HfS3 (P21/m) / r2SCAN+D4 / formation energy: -1.4 eV atom⁻¹
defect chalcopyrite CdGa2Te4 / DFT (r2SCAN) / density ρ: 5.50 g/cm3 / energy relative to competing phases: -19 meV/atom [measured: density 5.77 g/cm³ (defect chalcopyrite)]